Relaxed structures from a DFT study of an O vacancy near the interface of orthorhombic HfO2(100) on amorphous SiO2

They can include metastable forms and reference structures, such as a clean host or a free molecule. Learned potentials proposed many of the starting structures, and made any amorphous part.

A periodic cell (Hf50O173Si37, charge +2), relaxed in HSE06:
260
Lattice="11.2608 0 0 0.0512 11.2991 0 0 0 25.829" pbc="T T T"
O 6.099 7.355 0.123
O 11.11 10.188 0.058
O 6.662 0.962 0.235
O 2.42 10.859 0.223
O 9.162 1.966 0.341
O 0.429 6.721 0.394
Hf 2.323 1.847 0.961
Hf 8.994 4.111 0.989
Hf 1 4.902 1.173
Hf 7.988 7.334 1.158
Hf 11.161 8.52 1.229
Hf 3.531 9.47 1.248
Hf 4.661 6.222 1.266
Hf 6.821 10.564 1.359
Hf 10.364 0.628 1.473
Hf 5.88 2.613 1.509
O 4.121 1.601 1.841
O 10.782 3.699 1.943
O 6.559 5.921 1.875
O 1.816 8.511 1.856
O 8.717 10.826 1.884
O 2.951 5.627 2.272
O 0.883 1.074 2.477
O 7.601 3.266 2.508
O 1.917 3.353 2.492
O 4.198 7.857 2.544
O 9.719 7.925 2.526
O 5.202 10.137 2.472
O 8.807 5.573 2.551
O 5.082 4.064 2.732
O 7.306 8.72 2.739
O 10.934 10.178 2.67
O 6.348 1.081 2.78
O 0.612 6.182 2.981
O 2.937 10.681 2.994
O 9.733 1.621 3.163
Hf 2.334 7.317 3.54
Hf 4.502 0.525 3.71
Hf 0.168 2.819 3.707
Hf 7.007 5.073 3.672
Hf 9.19 9.652 3.699
Hf 3.333 4.088 3.907
Hf 10.14 6.312 4.016
Hf 5.608 8.588 3.999
Hf 1.174 10.83 4.002
Hf 7.896 1.778 4.087
O 5.76 6.517 4.395
O 3.441 2.043 4.461
O 10.229 4.237 4.547
O 1.19 8.74 4.467
O 7.969 11.027 4.519
O 2.719 5.801 4.932
O 9.453 8.071 5.039
O 0.457 1.27 5.063
O 7.204 3.529 5.062
O 4.996 10.313 5.056
O 1.612 3.553 5.205
O 8.358 5.798 5.185
O 3.867 8.058 5.166
O 10.618 10.329 5.233
O 6.085 1.278 5.324
O 4.635 4.26 5.589
O 6.896 8.78 5.616
O 0.114 6.519 5.702
O 2.466 11.08 5.656
O 9.086 2.012 5.773
Hf 4.503 6.314 6.211
Hf 2.248 1.821 6.289
Hf 9.012 4.069 6.313
Hf 11.277 8.584 6.263
Hf 6.776 10.857 6.309
Hf 10.282 0.616 6.649
Hf 1.273 5.117 6.626
Hf 8.028 7.393 6.606
Hf 3.581 9.635 6.614
Hf 5.762 2.881 6.655
O 6.338 6.192 7.062
O 1.862 8.526 7.091
O 4.058 1.75 7.184
O 10.844 3.956 7.167
O 8.601 10.776 7.151
O 0.807 1.12 7.602
O 3.065 5.664 7.557
O 9.817 7.917 7.617
O 5.349 10.186 7.647
O 7.548 3.415 7.698
O 8.692 5.659 7.8
O 4.22 7.931 7.792
O 10.953 10.167 7.796
O 6.443 1.148 7.931
O 1.931 3.384 7.901
O 0.719 6.234 8.315
O 7.447 8.522 8.285
O 3.024 10.769 8.338
O 9.704 1.732 8.407
O 5.168 3.963 8.368
Hf 2.46 7.378 8.835
Hf 0.151 2.861 8.949
Hf 6.876 5.183 8.893
Hf 9.144 9.685 8.871
Hf 4.685 0.62 8.952
Hf 10.133 6.379 9.174
Hf 1.184 10.774 9.151
Hf 7.857 1.897 9.337
Hf 3.372 3.977 9.35
Hf 5.63 8.656 9.28
O 5.643 6.566 9.645
O 1.178 8.719 9.613
O 10.249 4.319 9.813
O 8.173 11.196 9.899
O 3.464 1.931 9.962
O 0.564 1.207 10.115
O 2.696 5.785 10.187
O 9.532 8.12 10.198
O 5.082 10.415 10.24
O 10.622 10.325 10.323
O 7.238 3.688 10.37
O 8.346 5.934 10.356
O 3.836 8.14 10.467
O 6.115 1.435 10.579
O 1.562 3.508 10.6
O 6.948 8.908 10.905
O 4.612 4.268 11.009
O 11.236 6.526 10.985
O 9.073 2.18 11.116
O 2.216 10.806 11.084
Hf 4.412 6.36 11.398
Hf 0.109 8.619 11.406
Hf 2.124 1.533 11.517
Hf 8.974 4.242 11.474
Hf 6.686 10.908 11.639
Hf 9.956 0.406 11.661
Hf 1.188 5.232 11.841
Hf 8.184 7.528 11.816
Hf 5.869 3.027 12.097
O 6.331 6.325 12.112
O 1.808 8.193 12.239
Hf 3.328 9.459 12.27
O 10.778 3.954 12.52
O 8.428 11.024 12.524
O 0.259 1.472 12.625
O 2.978 5.769 12.776
O 9.857 8.159 12.848
O 3.456 0.983 12.914
O 8.739 5.785 12.927
O 10.978 10.273 12.877
O 5.157 10.337 13.039
O 6.062 1.244 13.089
O 4.581 7.703 13.103
O 1.874 3.262 13.235
O 7.449 3.785 13.179
Si 0.263 2.858 13.44
O 4.515 3.407 13.538
Si 6.061 7.189 13.527
O 7.243 8.239 13.493
Si 4.765 0.486 13.749
O 0.788 5.824 13.749
Si 10.336 9.251 13.979
Si 7.8 5.136 14.106
O 2.717 9.838 14.124
Si 2.272 6.098 14.28
Si 3.148 3.492 14.352
O 6.46 5.977 14.57
O 0.345 8.688 14.778
O 11.039 2.657 14.915
O 2.886 4.869 15.135
O 2.571 7.413 15.129
Si 1.911 8.895 15.141
O 9.236 9.641 15.087
O 4.73 0.646 15.37
O 2.848 2.333 15.435
O 8.726 4.982 15.409
O 0.473 0.322 16.094
Si 4.089 1.815 16.329
Si 11.089 1.78 16.277
O 9.517 7.371 16.353
O 5.074 3.111 16.463
Si 9.429 5.787 16.642
Si 9.253 8.961 16.573
O 9.545 1.565 16.694
O 1.865 9.478 16.66
O 10.823 5.048 17.017
Si 0.661 10.416 17.19
O 7.498 3.071 17.305
O 7.833 9.222 17.343
O 0.602 2.678 17.375
O 10.503 9.629 17.38
Si 6.026 3.578 17.684
O 3.632 1.439 17.842
Si 8.707 2.217 17.908
O 6.064 5.165 18.03
O 8.612 5.59 17.994
Si 11.087 3.887 18.133
O 1.054 11.095 18.604
O 9.731 3.188 18.716
O 8.068 1.043 18.799
Si 7.121 8.966 18.794
Si 7.306 5.837 18.86
O 5.515 2.794 19.002
O 7.268 7.407 19.117
O 5.522 9.217 19.074
Si 4.209 1.9 19.302
O 0.702 4.441 19.348
O 1.258 6.994 19.829
O 7.887 9.916 19.858
Si 8.503 0.073 20.006
O 10.134 11.256 20.03
O 4.606 0.569 20.095
Si 0.424 10.942 20.078
O 7.479 5.077 20.267
O 3.316 2.714 20.407
Si 1.306 5.478 20.391
O 3.195 8.73 20.392
Si 4.8 8.895 20.504
O 0.653 9.436 20.556
O 2.849 5.194 20.758
Si 1.696 8.249 20.758
O 1.031 0.661 21.143
O 5.46 7.561 21.15
O 5.193 4.325 21.324
O 8.064 0.778 21.377
Si 3.65 3.967 21.404
Si 6.729 4.649 21.614
Si 4.678 0.255 21.677
O 5.125 10.002 21.654
O 0.546 5.394 21.829
O 7.419 3.299 22.161
O 1.484 7.795 22.312
O 3.285 0.442 22.447
O 5.733 1.229 22.426
Si 7.273 1.713 22.382
Si 1.716 0.734 22.584
O 6.753 5.881 22.683
Si 5.749 7.152 22.674
O 3.325 3.783 23.004
Si 0.829 6.478 22.997
O 1.461 2.155 23.313
O 4.315 6.82 23.333
O 6.35 8.399 23.549
O 1.155 10.913 23.622
O 10.674 6.645 23.748
O 7.975 1.465 23.828
O 1.949 6.05 24.111
Si 2.579 2.963 24.19
Si 3.432 6.456 24.611
O 3.465 1.948 25.081
Si 6.2 8.727 25.099
Si 1.032 11.065 25.203
Si 7.769 1.898 25.323
Si 10.237 6.332 25.278
O 4.113 5.242 25.472
O 1.876 3.626 25.602
O 10.636 4.717 25.63
O 8.6 5.788 25.71
O 0.534 1.226 25.782
O 7.143 3.352 25.765
O 3.486 7.621 25.788
O 9.662 7.837 25.813
O 7.579 9.252 25.825
O 5.176 9.815 25.75

A periodic cell (Hf50O173Si37, charge +2), relaxed in HSE06:
260
Lattice="11.2608 0 0 0.0512 11.2991 0 0 0 25.829" pbc="T T T"
O 7.599 9.289 -0.002
O 11.161 10.218 0.066
O 6.656 1.056 0.232
O 2.448 10.891 0.234
O 9.198 1.966 0.353
O 0.44 6.722 0.391
O 6.204 7.362 0.413
Hf 2.354 1.863 0.969
Hf 8.928 4.184 0.961
Hf 0.936 4.875 1.168
Hf 4.6 6.244 1.187
Hf 8.196 7.516 1.158
Hf 11.265 8.566 1.239
Hf 3.561 9.537 1.304
Hf 6.831 10.676 1.354
Hf 10.387 0.632 1.462
Hf 5.922 2.805 1.541
O 6.063 4.986 1.641
O 4.169 1.688 1.812
O 1.888 8.484 1.853
O 8.754 10.791 1.86
O 10.692 3.783 1.98
O 3.134 5.544 2.413
O 0.896 1.096 2.473
O 7.735 3.237 2.526
O 1.876 3.381 2.492
O 8.507 5.736 2.491
O 4.209 7.896 2.525
O 9.812 7.923 2.508
O 5.254 10.185 2.506
O 6.425 1.094 2.74
O 10.98 10.179 2.672
O 7.361 8.715 2.771
O 0.644 6.16 2.975
O 2.973 10.734 2.991
O 9.762 1.577 3.181
O 5.2 3.557 3.33
Hf 2.378 7.291 3.578
Hf 4.595 0.627 3.695
Hf 0.159 2.813 3.708
Hf 6.875 4.962 3.668
Hf 9.212 9.671 3.701
Hf 3.331 4.027 3.992
Hf 10.11 6.284 4.008
Hf 5.618 8.614 3.982
Hf 1.209 10.849 4.011
Hf 7.918 1.782 4.087
O 5.742 6.496 4.261
O 3.312 1.946 4.49
O 10.191 4.239 4.52
O 1.223 8.73 4.455
O 7.975 11.021 4.52
O 2.691 5.802 5.003
O 9.442 8.063 5.007
O 4.97 10.347 5.048
O 0.444 1.272 5.073
O 7.221 3.535 5.108
O 1.586 3.547 5.229
O 8.351 5.788 5.184
O 3.891 8.048 5.159
O 10.625 10.318 5.227
O 6.074 1.288 5.304
O 6.865 8.77 5.622
O 4.563 4.267 5.729
O 0.075 6.503 5.677
O 2.382 11.027 5.725
O 9.09 2.013 5.783
Hf 11.281 8.575 6.25
Hf 2.224 1.8 6.317
Hf 8.996 4.08 6.319
Hf 4.471 6.314 6.252
Hf 6.756 10.856 6.305
Hf 10.271 0.606 6.649
Hf 1.265 5.121 6.641
Hf 8.022 7.379 6.586
Hf 3.573 9.631 6.612
Hf 5.753 2.879 6.681
O 6.324 6.179 7.041
O 1.86 8.484 7.082
O 8.588 10.765 7.142
O 4.05 1.727 7.187
O 10.835 3.961 7.167
O 0.78 1.116 7.625
O 3.062 5.662 7.609
O 9.809 7.912 7.597
O 5.343 10.181 7.648
O 7.544 3.413 7.718
O 8.674 5.662 7.806
O 4.211 7.928 7.797
O 10.947 10.153 7.791
O 6.435 1.143 7.924
O 1.918 3.382 7.912
O 0.703 6.24 8.315
O 7.439 8.505 8.284
O 9.69 1.723 8.413
O 5.17 3.938 8.409
O 3.015 10.752 8.351
Hf 6.866 5.179 8.902
Hf 2.451 7.382 8.852
Hf 9.131 9.678 8.862
Hf 4.673 0.615 8.957
Hf 0.132 2.859 8.954
Hf 10.118 6.379 9.172
Hf 1.168 10.777 9.155
Hf 7.847 1.895 9.342
Hf 5.627 8.651 9.28
Hf 3.358 3.98 9.362
O 5.625 6.559 9.643
O 1.165 8.722 9.612
O 10.23 4.319 9.812
O 8.154 11.189 9.889
O 3.449 1.925 9.965
O 0.548 1.208 10.128
O 2.677 5.788 10.208
O 9.523 8.117 10.192
O 5.076 10.409 10.241
O 10.608 10.325 10.319
O 7.226 3.689 10.383
O 8.333 5.934 10.361
O 3.828 8.139 10.471
O 6.102 1.432 10.58
O 1.551 3.509 10.609
O 6.94 8.903 10.905
O 4.593 4.267 11.027
O 11.223 6.523 10.985
O 9.063 2.178 11.118
O 2.202 10.805 11.09
Hf 4.399 6.36 11.409
Hf 0.099 8.617 11.404
Hf 2.114 1.533 11.523
Hf 8.962 4.242 11.479
Hf 6.679 10.905 11.637
Hf 9.953 0.406 11.661
Hf 1.181 5.239 11.848
Hf 8.175 7.527 11.817
Hf 5.856 3.025 12.104
O 6.321 6.329 12.113
O 1.798 8.187 12.235
Hf 3.317 9.458 12.27
O 10.771 3.956 12.515
O 8.422 11.02 12.517
O 0.249 1.472 12.633
O 2.971 5.767 12.792
O 9.849 8.157 12.846
O 3.448 0.98 12.917
O 8.727 5.785 12.932
O 10.973 10.269 12.875
O 5.147 10.334 13.036
O 6.056 1.24 13.091
O 4.571 7.705 13.107
O 1.865 3.257 13.248
O 7.436 3.785 13.186
Si 0.251 2.862 13.439
Si 6.051 7.193 13.529
O 7.236 8.241 13.495
O 4.506 3.4 13.552
Si 4.759 0.481 13.75
O 0.779 5.822 13.758
Si 10.33 9.249 13.976
Si 7.785 5.137 14.11
O 2.708 9.831 14.124
Si 2.263 6.092 14.293
Si 3.139 3.484 14.366
O 6.446 5.981 14.572
O 0.336 8.685 14.78
O 11.005 2.669 14.908
O 2.873 4.862 15.149
O 2.561 7.409 15.141
Si 1.902 8.891 15.144
O 9.227 9.638 15.081
O 4.724 0.634 15.372
O 8.707 4.987 15.416
O 2.845 2.324 15.45
O 0.459 0.323 16.047
Si 4.089 1.8 16.338
Si 11.077 1.778 16.26
O 9.507 7.373 16.366
O 5.076 3.094 16.47
Si 9.421 5.788 16.646
Si 9.245 8.966 16.571
O 9.541 1.55 16.697
O 1.854 9.488 16.659
O 10.817 5.046 17.003
Si 0.647 10.435 17.165
O 7.502 3.057 17.315
O 7.826 9.232 17.338
O 0.6 2.675 17.351
O 10.493 9.644 17.372
Si 6.028 3.565 17.688
O 3.647 1.416 17.855
Si 8.713 2.205 17.916
O 6.066 5.152 18.025
O 8.618 5.577 18.006
Si 11.091 3.883 18.114
O 1.027 11.164 18.558
O 9.743 3.18 18.712
O 8.08 1.031 18.812
Si 7.135 8.964 18.797
Si 7.303 5.827 18.858
O 5.517 2.789 19.01
O 7.254 7.399 19.092
O 5.548 9.244 19.112
Si 4.218 1.888 19.315
O 0.72 4.444 19.316
O 1.314 7 19.777
O 7.94 9.887 19.857
Si 8.518 0.059 20.017
Si 0.441 10.965 20.044
O 4.635 0.573 20.127
O 10.151 11.276 20.068
O 7.463 5.081 20.275
O 3.308 2.705 20.405
Si 1.314 5.49 20.354
O 3.243 8.726 20.423
O 0.692 9.442 20.443
Si 4.844 8.911 20.547
Si 1.723 8.261 20.71
O 2.841 5.187 20.76
O 1.072 0.65 21.123
O 5.538 7.593 21.188
O 5.187 4.294 21.331
O 8.041 0.738 21.384
Si 3.638 3.958 21.407
Si 6.723 4.619 21.616
Si 4.697 0.268 21.713
O 5.151 10.015 21.706
O 0.502 5.442 21.766
O 7.438 3.276 22.147
O 1.435 7.841 22.26
Si 7.292 1.695 22.399
O 3.298 0.468 22.463
O 5.745 1.236 22.475
Si 1.725 0.745 22.574
O 6.736 5.832 22.709
Si 5.728 7.097 22.701
Si 0.775 6.525 22.935
O 3.292 3.794 23.001
O 4.25 6.747 23.233
O 1.429 2.168 23.286
O 1.177 10.926 23.621
O 10.631 6.681 23.713
O 6.278 8.258 23.71
O 8.024 1.451 23.829
O 1.876 6.105 24.061
Si 2.536 2.975 24.181
Si 3.362 6.502 24.538
O 3.422 1.953 25.056
Si 6.199 8.672 25.236
Si 1.07 11.102 25.2
Si 7.82 1.917 25.319
Si 10.266 6.385 25.26
O 3.969 5.279 25.43
O 1.84 3.635 25.599
O 10.602 4.743 25.609
O 7.255 3.404 25.7
O 8.632 5.933 25.724
O 3.535 7.698 25.671
O 0.556 1.254 25.779
O 9.764 7.958 25.778
O 5.209 9.817 25.825

A periodic cell (Hf50O173Si37, charge +1, net moment 1 μB), relaxed in HSE06:
260
Lattice="11.2608 0 0 0.0512 11.2991 0 0 0 25.829" pbc="T T T"
O 9.655 7.824 0.025
O 7.589 9.259 0.025
O 6.115 7.345 0.123
O 11.129 10.18 0.059
O 6.643 1.001 0.226
O 2.44 10.826 0.237
O 9.179 1.938 0.341
O 0.442 6.715 0.382
Hf 2.37 1.862 0.968
Hf 8.997 4.102 0.999
Hf 4.65 6.113 1.121
Hf 1.004 4.893 1.188
Hf 7.979 7.297 1.191
Hf 11.18 8.513 1.235
Hf 3.557 9.432 1.252
Hf 6.822 10.624 1.355
Hf 10.384 0.618 1.483
Hf 5.854 2.751 1.491
O 4.153 1.584 1.839
O 10.792 3.682 1.949
O 6.514 5.814 1.858
O 1.831 8.482 1.871
O 8.73 10.804 1.891
O 3.017 5.565 2.259
O 0.911 1.061 2.482
O 1.923 3.345 2.516
O 7.658 3.26 2.508
O 8.8 5.595 2.546
O 4.227 7.804 2.526
O 9.766 7.908 2.55
O 5.235 10.104 2.472
O 10.954 10.167 2.675
O 6.378 1.052 2.784
O 7.337 8.659 2.779
O 0.646 6.144 2.983
O 2.97 10.654 3.009
O 5.237 3.88 3.127
O 9.752 1.597 3.175
Hf 2.382 7.284 3.53
Hf 4.557 0.526 3.688
Hf 0.185 2.796 3.712
Hf 6.992 5.039 3.688
Hf 9.201 9.633 3.697
Hf 3.37 4.038 3.932
Hf 10.156 6.295 4.016
Hf 5.614 8.555 3.987
Hf 1.208 10.806 3.997
Hf 7.892 1.769 4.07
O 5.775 6.495 4.436
O 3.426 1.984 4.482
O 10.245 4.222 4.549
O 1.216 8.706 4.468
O 7.991 11.009 4.534
O 2.743 5.773 4.937
O 9.466 8.053 5.05
O 0.474 1.246 5.067
O 7.236 3.513 5.104
O 5.008 10.297 5.052
O 1.624 3.526 5.23
O 8.386 5.78 5.204
O 3.874 8.037 5.169
O 10.636 10.304 5.235
O 6.096 1.266 5.334
O 6.898 8.761 5.633
O 4.596 4.234 5.707
O 0.13 6.498 5.709
O 2.446 11.037 5.692
O 9.106 1.993 5.777
Hf 4.516 6.292 6.224
Hf 2.262 1.791 6.294
Hf 9.026 4.049 6.313
Hf 11.298 8.564 6.253
Hf 6.787 10.835 6.299
Hf 10.294 0.595 6.635
Hf 1.293 5.096 6.627
Hf 8.042 7.374 6.602
Hf 3.598 9.614 6.607
Hf 5.778 2.864 6.669
O 6.351 6.173 7.083
O 1.877 8.5 7.101
O 4.072 1.72 7.199
O 10.862 3.942 7.176
O 8.611 10.76 7.161
O 0.809 1.107 7.61
O 3.073 5.65 7.587
O 9.83 7.904 7.621
O 7.566 3.402 7.724
O 5.361 10.171 7.653
O 8.705 5.644 7.814
O 4.234 7.915 7.803
O 10.968 10.147 7.798
O 6.459 1.13 7.948
O 1.946 3.364 7.916
O 0.728 6.218 8.326
O 7.461 8.505 8.301
O 9.713 1.716 8.418
O 5.191 3.935 8.41
O 3.037 10.748 8.352
Hf 2.468 7.367 8.837
Hf 0.156 2.848 8.947
Hf 6.888 5.172 8.899
Hf 9.159 9.672 8.866
Hf 4.693 0.606 8.952
Hf 1.192 10.764 9.145
Hf 10.143 6.369 9.171
Hf 7.868 1.89 9.34
Hf 3.381 3.971 9.348
Hf 5.642 8.645 9.279
O 1.19 8.708 9.623
O 5.65 6.555 9.659
O 10.254 4.309 9.819
O 8.199 11.189 9.92
O 3.478 1.921 9.973
O 0.577 1.195 10.119
O 2.704 5.777 10.204
O 9.542 8.11 10.206
O 5.098 10.403 10.249
O 10.636 10.314 10.324
O 7.245 3.681 10.392
O 8.354 5.928 10.367
O 3.845 8.133 10.481
O 6.128 1.424 10.593
O 1.57 3.5 10.608
O 6.957 8.9 10.919
O 4.613 4.262 11.029
O 11.245 6.519 10.992
O 9.084 2.177 11.128
O 2.23 10.798 11.091
Hf 4.422 6.353 11.405
Hf 0.118 8.611 11.405
Hf 2.133 1.526 11.512
Hf 8.982 4.239 11.477
Hf 6.698 10.901 11.643
Hf 9.956 0.398 11.651
Hf 1.203 5.229 11.839
Hf 8.193 7.522 11.817
Hf 5.877 3.021 12.097
O 6.341 6.324 12.122
O 1.812 8.191 12.254
Hf 3.336 9.451 12.266
O 10.788 3.958 12.514
O 8.437 11.02 12.538
O 0.263 1.469 12.624
O 2.986 5.771 12.79
O 3.462 0.988 12.92
O 8.745 5.781 12.939
O 9.863 8.156 12.854
O 10.986 10.271 12.876
O 5.159 10.336 13.044
O 6.072 1.241 13.1
O 4.588 7.701 13.113
O 1.877 3.264 13.239
O 7.45 3.782 13.196
Si 0.266 2.858 13.428
Si 6.069 7.19 13.533
O 7.254 8.235 13.505
O 4.522 3.405 13.55
Si 4.77 0.487 13.749
O 0.791 5.826 13.751
Si 10.339 9.256 13.975
Si 7.797 5.136 14.111
O 2.724 9.836 14.129
Si 2.272 6.102 14.286
Si 3.151 3.497 14.352
O 6.457 5.978 14.579
O 0.341 8.697 14.792
O 11.017 2.673 14.898
O 2.885 4.871 15.142
O 2.561 7.416 15.147
Si 1.91 8.902 15.145
O 9.234 9.651 15.08
O 4.733 0.649 15.372
O 2.844 2.336 15.435
O 8.71 4.998 15.427
O 0.453 0.336 16.055
Si 4.088 1.821 16.323
Si 11.07 1.792 16.253
O 9.487 7.391 16.38
O 5.065 3.124 16.457
Si 9.241 8.988 16.572
O 9.527 1.572 16.677
Si 9.409 5.806 16.659
O 1.857 9.505 16.663
O 10.807 5.067 17.018
Si 0.647 10.448 17.171
O 7.489 3.091 17.289
O 7.822 9.28 17.335
O 0.584 2.69 17.35
O 10.493 9.656 17.374
Si 6.017 3.598 17.673
O 3.637 1.441 17.835
Si 8.691 2.226 17.89
O 6.056 5.184 18.022
O 8.606 5.596 18.021
Si 11.072 3.893 18.117
O 1.015 11.181 18.567
O 9.719 3.189 18.702
O 8.041 1.056 18.777
Si 7.099 9.008 18.778
Si 7.286 5.865 18.863
O 5.509 2.816 18.992
O 7.244 7.443 19.063
O 5.5 9.268 19.055
Si 4.203 1.922 19.292
O 0.69 4.439 19.331
O 1.254 7.002 19.77
O 7.862 9.944 19.86
Si 8.473 0.106 20.003
Si 0.397 10.98 20.044
O 10.104 11.288 20.026
O 4.617 0.608 20.101
O 7.435 5.14 20.291
O 3.282 2.74 20.365
Si 1.262 5.5 20.368
O 3.182 8.731 20.378
O 0.634 9.451 20.426
Si 4.784 8.932 20.488
Si 1.663 8.269 20.698
O 2.79 5.209 20.78
O 1 0.655 21.146
O 5.507 7.622 21.112
O 5.144 4.347 21.285
O 8.029 0.832 21.359
Si 3.605 3.974 21.392
Si 6.666 4.685 21.623
Si 4.657 0.289 21.685
O 5.082 10.031 21.651
O 0.446 5.455 21.772
O 7.365 3.337 22.166
O 1.363 7.859 22.244
O 3.255 0.498 22.422
O 5.716 1.243 22.449
Si 7.25 1.748 22.395
Si 1.682 0.758 22.589
O 6.65 5.904 22.704
Si 5.711 7.226 22.658
Si 0.735 6.535 22.946
O 3.292 3.765 22.98
O 4.216 7.019 23.223
O 1.4 2.187 23.292
O 6.361 8.424 23.56
O 1.165 10.928 23.634
O 10.604 6.662 23.745
O 7.977 1.495 23.823
O 1.888 6.131 24.017
Si 2.54 2.967 24.181
Si 3.362 6.576 24.505
O 3.396 1.897 25.029
Si 6.224 8.733 25.121
O 4.072 5.327 25.241
Si 1.061 11.063 25.223
Si 7.781 1.907 25.334
Si 10.229 6.327 25.293
O 1.89 3.65 25.596
O 10.644 4.716 25.636
O 8.6 5.778 25.714
O 3.446 7.672 25.737
O 0.563 1.222 25.801
O 7.203 3.381 25.753
O 5.19 9.82 25.752
